At the PBE level, ZnSnO3 (R3c) (+3% biaxial strain in the (0001) plane, other dimensions held) shows an effective mass of electrons of 0.14 m0.

At the PBEsol level, Be2Zn3S4Se (R3m) shows an effective mass of electrons of 0.21 m0.

At the r2SCAN+SOC level, SnWO5 (Pmc2_1) (+2% uniaxial strain along [001], other dimensions held) shows an effective mass of electrons of 1.23 m0.

According to PBEsol, Li2SrSnS4 (I-42m) (at 1 GPa) (remark: doubtful) has an effective mass of electrons of 0.71 m0.

At the PBEsol level, cubic CsPbBr3 (Pm-3m) (-1.2% uniaxial strain along [110]) shows an effective mass of electrons of 0.19 m0.

According to LDA, Sr2ZnN2 (I4/mmm) (+1% biaxial strain in the (100) plane) has an effective mass of electrons of 0.33 m0.

According to r2SCAN+D3(BJ)-ATM, LaScAl2O6 (P4/mmm) has an effective mass of electrons of 0.83 m0.

At the GFN1-xTB (tight binding) level, GeSi2N4 (P2_1/m) (-1.5% biaxial strain in the (001) plane) shows an effective mass of electrons of 0.90 m0.

At the PBEsol level, Cd2Zn2S3Se (P3m1) shows an effective mass of electrons of 0.11 m0.

According to vdW-DF2, MoSSe (Cm) (+1.5% biaxial strain in the (100) plane, other dimensions held) has an effective mass of electrons of 0.71 m0.

According to PBE, MgPbGe2N4 (Cm) (at 4 GPa) has an effective mass of electrons of 0.58 m0.

At the r²SCAN level, PbBi2RuO6 (R32) (at 6 GPa) (remark: doubtful) shows an effective mass of electrons of 4.03 m0.

At the WC level, TiSiO4 (Cmmm) shows an effective mass of electrons of 0.82 m0.

At the rVV10 level, Sc3B4N7 (Cm) (at 2 GPa) shows an effective mass of electrons of 0.54 m0.

According to r²SCAN, SiGe (P3m1) (-1% biaxial strain in the (10-10) plane) has an effective mass of electrons of 0.28 m0.

According to PBE, CuInPI (I212121) (+4.5% shear strain between [010] and [001]) (remark: doubtful: the gap is so narrow that the bands may be inverted) has an effective mass of electrons of 0.06 m0.

At the LDA level, Al4TeSeS2 (Pm) shows an effective mass of electrons of 0.50 m0.

According to PBE, W2MoO9 (Cmmm) (+1.5% uniaxial strain along [010], other dimensions held) (remark: doubtful: the gap is so narrow that the bands may be inverted) has an effective mass of electrons of 0.23 m0.

According to LDA, a sheet of Sn2Ge2SeTe3 (+0.8% biaxial strain in its plane) (remark: doubtful: the gap is so narrow that the bands may be inverted) has an effective mass of electrons of 0.30 m0.

According to r²SCAN, Al2AsSb (P-4m2) (-3% uniaxial strain along [100], other dimensions held) has an effective mass of electrons of 0.21 m0.

At the PBEsol level, Sn2SiGeO8 (Cmmm) (at 2 GPa) shows an effective mass of electrons of 0.23 m0.

According to GLLB-SC, Na2YAuCl6 (Fm-3m) has an effective mass of electrons of 0.48 m0.

At the WC level, a sheet of PbBi2Se4 (+3% uniaxial strain in its plane, at right angles to a shortest lattice vector) shows an effective mass of electrons of 0.11 m0.

At the PBEsol level, Ga3AlO6 (Cm) (-0.75% uniaxial strain along [001]) shows an effective mass of electrons of 0.25 m0.

According to LDA, SnGe3Si2N8 (Pm) (+0.5% biaxial strain in the (001) plane) has an effective mass of electrons of 0.33 m0.

According to PBEsol, Cu3TeS3Cl (R3m) has an effective mass of electrons of 0.58 m0.

According to PBEsol, LaYIn2O6 (P3m1) (at 3 GPa) has an effective mass of electrons of 0.32 m0.

At the r2SCAN+rVV10 level, Cs2PbGeI6 (Fm-3m) shows an effective mass of electrons of 0.13 m0.

According to PBE, In2GaAlS6 (Cm) has an effective mass of electrons of 0.17 m0.

According to PBEsol, CaCdC2O6 (R-3) has an effective mass of electrons of 0.85 m0.

Experiment gives unstrained SiC (α, P63mc) an electron mass of 0.6 m_e (averaged effective mass). At the PBE+D3 level, 2H-SiC (+0.8% biaxial strain in the (10-10) plane) shows an effective mass of electrons of 0.36 m0.

According to PBE, calcite CaCO3 (R-3c) (+0.8% biaxial strain in the (0001) plane) (remark: doubtful) has an effective mass of electrons of 1.89 m0.